Computed values

When YRh4B (P6/mmm) is calculated with r2SCAN meta-GGA, the reflectance (450 nm) is 62 %, the reflectance (550 nm) is 59 %, the reflectance (633 nm) is 63 % and the reflectance (650 nm) is 64 %.
We ran r2SCAN meta-GGA on L21 MnNi₂Si and found that its reflectance (450 nm) is 38 %, its reflectance (550 nm) is 43 %, its reflectance (633 nm) is 33 % and its reflectance (650 nm) is 33 %.
When GaGeSb (P3̄m1) is calculated with r²SCAN+rVV10, the reflectance (450 nm) is 46 %, the reflectance (550 nm) is 43 %, the reflectance (633 nm) is 43 % and the reflectance (650 nm) is 43 %.
We ran r2SCAN meta-GGA on Mg6Pd (Cmcm) and found that its reflectance (450 nm) is 81 %, its reflectance (550 nm) is 82 %, its reflectance (633 nm) is 82 % and its reflectance (650 nm) is 82 %.
We ran r2SCAN meta-GGA on Mg₄ZnTa₃N₈ (magnesium zinc tantalum nitride) (R3̄m) and found that its reflectance (450 nm) is 29 %, its reflectance (550 nm) is 21 %, its reflectance (633 nm) is 20 % and its reflectance (650 nm) is 19 %.
We ran r2SCAN meta-GGA on MnCrN₂ (manganese chromium nitride) (P6₃/mmc) and found that its reflectance (450 nm) is 44 %, its reflectance (550 nm) is 43 %, its reflectance (633 nm) is 44 % and its reflectance (650 nm) is 45 %.
When NiPt3Cu12 (P4/mmm) is calculated with r2SCAN meta-GGA, the reflectance (450 nm) is 58 %, the reflectance (550 nm) is 61 %, the reflectance (633 nm) is 66 % and the reflectance (650 nm) is 66 %.
When Sc6SnBi2Te3 (C2/m) is calculated with r²SCAN+rVV10, the reflectance (450 nm) is 39 %, the reflectance (550 nm) is 39 %, the reflectance (633 nm) is 40 % and the reflectance (650 nm) is 40 %.
When the Y-Ir-Zn compound Y₂Ir₂Zn₃ (C2/m) is calculated with r2SCAN meta-GGA, the reflectance (450 nm) is 47 %, the reflectance (550 nm) is 52 %, the reflectance (633 nm) is 58 % and the reflectance (650 nm) is 59 %.
When the Zr-Rh-Sn compound Zr₂Rh₂Sn (P4/mbm) is calculated with r2SCAN meta-GGA, the reflectance (450 nm) is 50 %, the reflectance (550 nm) is 54 %, the reflectance (633 nm) is 53 % and the reflectance (650 nm) is 53 %.
We ran r2SCAN meta-GGA on LaMg₆Ge₂ (lanthanum magnesium germanide) (P4/mmm) and found that its reflectance (450 nm) is 68 %, its reflectance (550 nm) is 68 %, its reflectance (633 nm) is 67 % and its reflectance (650 nm) is 66 %.
When SrLaB₁₂ (strontium lanthanum boride) (P4/mmm) is calculated with r2SCAN meta-GGA, the reflectance (450 nm) is 29 %, the reflectance (550 nm) is 26 %, the reflectance (633 nm) is 18 % and the reflectance (650 nm) is 16 %.
When the La-Au-In compound La₂Au₂In (P4/mbm) is calculated with r2SCAN meta-GGA, the reflectance (450 nm) is 42 %, the reflectance (550 nm) is 54 %, the reflectance (633 nm) is 58 % and the reflectance (650 nm) is 58 %.
We ran r2SCAN meta-GGA on the Ti-Rh-Zn compound Ti₄RhZn (P4/mmm) and found that its reflectance (450 nm) is 52 %, its reflectance (550 nm) is 60 %, its reflectance (633 nm) is 62 % and its reflectance (650 nm) is 61 %.
We ran r²SCAN+rVV10 on RbNa₂Te₂ (rubidium sodium telluride) (P2₁/m) and found that its reflectance (450 nm) is 21 %, its reflectance (550 nm) is 16 %, its reflectance (633 nm) is 13 % and its reflectance (650 nm) is 12 %.
We ran r2SCAN meta-GGA on the Y-Ag-Al compound YAg₂Al₂ (I4/mmm) and found that its reflectance (450 nm) is 37 %, its reflectance (550 nm) is 48 %, its reflectance (633 nm) is 64 % and its reflectance (650 nm) is 66 %.
We ran r²SCAN+rVV10 on BaNiBiAs (barium nickel bismuth arsenide) (P4/nmm) and found that its reflectance (450 nm) is 40 %, its reflectance (550 nm) is 47 %, its reflectance (633 nm) is 58 % and its reflectance (650 nm) is 59 %.
When ordered Mg₀.₅Zn₀.₅Ag (Fm3̄m) is calculated with r2SCAN meta-GGA, the reflectance (450 nm) is 56 %, the reflectance (550 nm) is 40 %, the reflectance (633 nm) is 89 % and the reflectance (650 nm) is 91 %.
We ran r2SCAN meta-GGA on Ti3B4 (Immm) and found that its reflectance (450 nm) is 51 %, its reflectance (550 nm) is 47 %, its reflectance (633 nm) is 48 % and its reflectance (650 nm) is 47 %.
When the Sc-Mg-Rh-Au compound ScMgRhAu (F4̄3m) is calculated with r2SCAN meta-GGA, the reflectance (450 nm) is 41 %, the reflectance (550 nm) is 41 %, the reflectance (633 nm) is 58 % and the reflectance (650 nm) is 62 %.
We ran r2SCAN meta-GGA on Sc2Ni2Si (Immm) and found that its reflectance (450 nm) is 49 %, its reflectance (550 nm) is 45 %, its reflectance (633 nm) is 52 % and its reflectance (650 nm) is 53 %.
We ran r2SCAN meta-GGA on AgSe3 (I4/mmm) and found that its reflectance (450 nm) is 76 %, its reflectance (550 nm) is 75 %, its reflectance (633 nm) is 81 % and its reflectance (650 nm) is 83 %.
We ran r2SCAN meta-GGA on the Eu-Ag compound EuAg₅ (P6/mmm) and found that its reflectance (450 nm) is 69 %, its reflectance (550 nm) is 77 %, its reflectance (633 nm) is 79 % and its reflectance (650 nm) is 80 %.
We ran r2SCAN meta-GGA on the Y-Ir-Cu compound Y₆Ir₅Cu (Immm) and found that its reflectance (450 nm) is 35 %, its reflectance (550 nm) is 49 %, its reflectance (633 nm) is 60 % and its reflectance (650 nm) is 61 %.
We ran r2SCAN meta-GGA on the Sc-Pt-Ga compound Sc₄Pt₇Ga₆ (Im3̄m) and found that its reflectance (450 nm) is 46 %, its reflectance (550 nm) is 49 %, its reflectance (633 nm) is 52 % and its reflectance (650 nm) is 54 %.
We ran r2SCAN meta-GGA on the Y-Ni-Al compound Y₁₂Ni₅Al (Immm) and found that its reflectance (450 nm) is 51 %, its reflectance (550 nm) is 54 %, its reflectance (633 nm) is 54 % and its reflectance (650 nm) is 55 %.
When Zr2Ti2SbAs (I4mm) is calculated with r2SCAN meta-GGA, the reflectance (450 nm) is 48 %, the reflectance (550 nm) is 50 %, the reflectance (633 nm) is 51 % and the reflectance (650 nm) is 52 %.
We ran r2SCAN meta-GGA on the Mg-Ni-In compound MgNi₄In (F4̄3m) and found that its reflectance (450 nm) is 52 %, its reflectance (550 nm) is 66 %, its reflectance (633 nm) is 69 % and its reflectance (650 nm) is 70 %.
When La₂Al₃Ge (lanthanum aluminum germanide) (P6̄m2) is calculated with r2SCAN meta-GGA, the reflectance (450 nm) is 45 %, the reflectance (550 nm) is 53 %, the reflectance (633 nm) is 52 % and the reflectance (650 nm) is 52 %.
We ran r²SCAN+rVV10 on Tl₃Ag₂PaSe₆ (thallium silver protactinium selenide) (C2/m) and found that its reflectance (450 nm) is 31 %, its reflectance (550 nm) is 32 %, its reflectance (633 nm) is 37 % and its reflectance (650 nm) is 37 %.
When YRuGe (yttrium ruthenium germanide) (I4/mmm) is calculated with r2SCAN meta-GGA, the reflectance (450 nm) is 58 %, the reflectance (550 nm) is 53 %, the reflectance (633 nm) is 48 % and the reflectance (650 nm) is 48 %.
When Bi₃Te (bismuth telluride) (Pmmn) is calculated with r²SCAN+rVV10, the reflectance (450 nm) is 92 %, the reflectance (550 nm) is 92 %, the reflectance (633 nm) is 92 % and the reflectance (650 nm) is 92 %.